First-principles data

HfSnSe4, sheet, on the lattice of HfSnS4 by DFT-PBE => mean nearest-neighbour (NN) spacing 2.677 angstrom, thickness between the outermost atoms 3.301 angstrom, mean bond length between the Se site and its 3 nearest neighbours 2.694 angstrom
SnWTe8 [P422], on the lattice of TiWTe8 by DFT-PBEsol => mean nearest-neighbour (NN) spacing 2.861 angstrom, mean bond length between the Sn site and its 8 nearest neighbours 3.060 angstrom
Sr2HfO4 [I4/mmm], on the lattice of Sr2TiO4 by DFT-r2SCAN => mean nearest-neighbour (NN) spacing 2.101 angstrom, mean bond length between the Hf site and its 6 nearest neighbours 1.992 angstrom
TaWCN [Pmm2], on the lattice of TaNbCN by DFT-PBE => mean nearest-neighbour (NN) spacing 2.235 angstrom, mean bond length between the W site and its 6 nearest neighbours 2.234 angstrom
BiIn2GaSe6 [R3, No. 146], applied [11-20]–[0001] shear of +5.4% by DFT-PBE => mean nearest-neighbour (NN) spacing 2.681 angstrom, shortest Se–neighbor distance in the first coordination shell 2.606 angstrom, maximum distance from Se to its first-shell neighbors 3.070 angstrom
ordered W0.5Mo0.5N [P3m1, No. 156], (11-20)-plane biaxial strain: +1.5%, cell clamped out of plane by DFT-PBE => mean nearest-neighbour (NN) spacing 2.026 angstrom, shortest W–neighbor distance in the first coordination shell 2.012 angstrom, maximum distance from W to its first-shell neighbors 2.098 angstrom
ordered ReS1.5Se0.5, 2D sheet by DFT-PBEsol => mean nearest-neighbour (NN) spacing 2.399 angstrom, thickness between the outermost atoms 3.404 angstrom, lattice parameter along the a axis 3.027 angstrom, cell parameter along the b axis 5.694 angstrom, mean bond length between the Re site and its 6 nearest neighbours 2.430 angstrom
chalcopyrite zinc germanium diphosphide, (001)-plane biaxial strain: -3%, cell clamped out of plane by DFT-r2SCAN => mean nearest-neighbour (NN) spacing 2.295 angstrom, shortest P–neighbor distance in the first coordination shell 2.292 angstrom, maximum distance from P to its first-shell neighbors 2.304 angstrom
NbSe2 (niobium(IV) selenide), 2D sheet, using the MoSe2 cell parameters by DFT-PBEsol => mean nearest-neighbour (NN) spacing 2.562 angstrom, thickness between the outermost atoms 3.466 angstrom, mean bond length between the Nb site and its 6 nearest neighbours 2.562 angstrom
Li3Pb [Fm-3m, No. 225], using the Li3Ga cell parameters by DFT-PBE => mean nearest-neighbour (NN) spacing 2.763 angstrom, mean bond length between the Pb site and its 8 nearest neighbours 2.763 angstrom
BaAlSiH [P3m1, No. 156], (10-10)-plane biaxial strain: +3%, cell clamped out of plane by DFT-PBEsol => mean nearest-neighbour (NN) spacing 2.160 angstrom, shortest H–neighbor distance in the first coordination shell 1.760 angstrom, maximum distance from H to its first-shell neighbors 1.760 angstrom
Li4Fe3CoO8 [R-3m] by DFT-PBEsol (remark: doubtful) => mean nearest-neighbour (NN) spacing 1.998 angstrom
Sr2ScNbO6 [P4/mmm], on the lattice of Ca2ScNbO6 by DFT-PBE => mean nearest-neighbour (NN) spacing 2.127 angstrom, mean bond length between the Sr site and its 4 nearest neighbours 2.704 angstrom
Cs2PbSnI6 [Pmc21, No. 26], (001)-plane biaxial strain: +1.5%, cell clamped out of plane by DFT (LDA) => mean nearest-neighbour (NN) spacing 3.248 angstrom, shortest Pb–neighbor distance in the first coordination shell 3.062 angstrom, maximum distance from Pb to its first-shell neighbors 3.328 angstrom
ordered Cd0.5Hg0.5Br2 [P-4m2, No. 115], (001)-plane biaxial strain: +1.5%, cell clamped out of plane by PBE+D3(BJ) => mean nearest-neighbour (NN) spacing 2.658 angstrom, shortest Cd–neighbor distance in the first coordination shell 2.642 angstrom, maximum distance from Cd to its first-shell neighbors 2.642 angstrom
Sn3Ge5S4Se4, 2D sheet, in-plane εxx = εyy = +3% by DFT-PBEsol => mean nearest-neighbour (NN) spacing 2.514 angstrom, thickness between the outermost atoms 8.057 angstrom, shortest S–neighbor distance in the first coordination shell 2.382 angstrom, maximum distance from S to its first-shell neighbors 2.710 angstrom
Ta2V3CN4 [Cm, No. 8], using the Ta2Nb3CN4 cell parameters by DFT-PBEsol => mean nearest-neighbour (NN) spacing 2.173 angstrom, mean bond length between the V site and its 6 nearest neighbours 2.210 angstrom
ZrSnS2Se2, 2D sheet by DFT-PBE => mean nearest-neighbour (NN) spacing 2.633 angstrom, thickness between the outermost atoms 3.303 angstrom, lattice parameter along the a axis 3.696 angstrom, cell parameter along the b axis 6.614 angstrom, mean bond length between the Zr site and its 6 nearest neighbours 2.667 angstrom
Pb3Ti2SnO9 [Cm, No. 8], applied [001]–[010] shear of +4.5% by DFT-r2SCAN => mean nearest-neighbour (NN) spacing 2.020 angstrom, shortest Pb–neighbor distance in the first coordination shell 2.417 angstrom, maximum distance from Pb to its first-shell neighbors 3.008 angstrom
ordered Sc0.5Ga0.5N [P4/mmm, No. 123], using the ScInN2 cell parameters by DFT-PBEsol => mean nearest-neighbour (NN) spacing 2.272 angstrom, mean bond length between the Ga site and its 6 nearest neighbours 2.282 angstrom
MoS2 (molybdenum(IV) sulfide), 2D sheet, in-plane εxx = εyy = +4% by DFT-PBEsol => mean nearest-neighbour (NN) spacing 2.421 angstrom, thickness between the outermost atoms 3.038 angstrom, shortest Mo–neighbor distance in the first coordination shell 2.421 angstrom, maximum distance from Mo to its first-shell neighbors 2.421 angstrom
Mg2Zn2Se3Te [Cm], on the lattice of Mg2Cd2Se3Te by DFT-PBE => mean nearest-neighbour (NN) spacing 2.631 angstrom, mean bond length between the Zn site and its 4 nearest neighbours 2.639 angstrom
Na3AgO3 [P42/mnm], on the lattice of Na3CuO3 by DFT-PBEsol => mean nearest-neighbour (NN) spacing 2.085 angstrom, mean bond length between the Ag site and its 4 nearest neighbours 1.996 angstrom
Fe2PtPd9 [P4/mmm], on the lattice of Fe2PtNi9 by DFT-PBE => mean nearest-neighbour (NN) spacing 2.500 angstrom, mean bond length between the Pd site and its 12 nearest neighbours 2.534 angstrom
ordered NiSe0.5Te0.5, 2D sheet, +2.4% uniaxial strain along the shortest lattice vector by DFT-PBEsol => mean nearest-neighbour (NN) spacing 2.336 angstrom, thickness between the outermost atoms 3.398 angstrom, shortest Se–neighbor distance in the first coordination shell 2.283 angstrom, maximum distance from Se to its first-shell neighbors 2.341 angstrom, transverse in-plane strain ε_trans -0.940 %
PtNiSi2 [Pmn21, No. 31], [100] axis strained by +2%, remaining dimensions unchanged by DFT-PBEsol => mean nearest-neighbour (NN) spacing 2.359 angstrom, shortest Ni–neighbor distance in the first coordination shell 2.367 angstrom, maximum distance from Ni to its first-shell neighbors 2.822 angstrom
CrMnPSb [P3m1, No. 156], using the CrMnPAs cell parameters by DFT-PBEsol => mean nearest-neighbour (NN) spacing 2.337 angstrom, mean bond length between the Sb site and its 6 nearest neighbours 2.496 angstrom
LiCaGa2 [F-43m, No. 216], using the LiCaPb2 cell parameters by DFT-PBEsol => mean nearest-neighbour (NN) spacing 3.296 angstrom, mean bond length between the Ga site and its 8 nearest neighbours 3.296 angstrom
KLiBi2O6 [R32, No. 155], [1-100] axis strained by -3%, remaining dimensions unchanged by DFT-PBEsol => mean nearest-neighbour (NN) spacing 2.132 angstrom, shortest Bi–neighbor distance in the first coordination shell 2.080 angstrom, maximum distance from Bi to its first-shell neighbors 2.136 angstrom
TiIrSi [Pnma, No. 62], [010] axis strained by +3.6%, remaining dimensions unchanged by DFT-PBEsol => mean nearest-neighbour (NN) spacing 2.493 angstrom, shortest Si–neighbor distance in the first coordination shell 2.397 angstrom, maximum distance from Si to its first-shell neighbors 2.755 angstrom
TiTaC [Imma, No. 74], (001)-plane biaxial strain: +2.25%, cell clamped out of plane by DFT-PBEsol => mean nearest-neighbour (NN) spacing 2.127 angstrom, shortest Ti–neighbor distance in the first coordination shell 2.131 angstrom, maximum distance from Ti to its first-shell neighbors 2.158 angstrom
MgCdSiGeO6 [R3], +2.25% biaxial strain in the (0001) plane, other dimensions held by DFT-PBE => mean nearest-neighbour (NN) spacing 1.921 angstrom, shortest Ge–neighbor distance in the first coordination shell 1.954 angstrom, maximum distance from Ge to its first-shell neighbors 1.972 angstrom